Calculated properties

Ba3Ag2In4 (C2/m)
functional: DFT (r2SCAN)
mean Bader effective charge QB of Ba: 1.19 e
mean Bader effective charge QB of Ag: -0.73 e
mean Bader effective charge QB of In: -0.53 e